Calculated properties

| compound | case | theory | remark | transition level above valence band of 4H-SiC (-1/-2) [eV] |
|---|---|---|---|---|
| Si vacancy near the interface of nitrided SiO2 on 4H-SiC(11-20) | 2.2 Å from interface 1, 4H-SiC side | HSE06 | one site in one model; a metastable level; a broken-symmetry spin state; this method missed its lab check | 2.21 |